r2SCAN predicts that monoclinic Pt3Si (biaxially strained by -1.5% in the (001) plane) has a density of states within about 0.2 eV of the Fermi level of 0.202 states/eV per atom, an energy relative to the unstrained cell of 5.549 meV/atom and a mean in-plane stress, positive in tension of -3.926 GPa.